DFT results

1. AuAlSe$_{2}$ (R-3m, No. 166): GGA-PBEsol formation energy from the elements -0.5 eV atom⁻¹
2. Ta$_{4}$Ga$_{3}$Al (Pmm2, No. 25), +1.5% axial strain along [001] at fixed cross-section: HSE near-Fermi-level density of states (DOS, window half-width ≈ 0.2 eV) 0.201 states/eV per atom, strain energy E$_{s}$ 3.395 meV atom⁻¹, axial stress under uniaxial loading (tensile positive) 4.353 GPa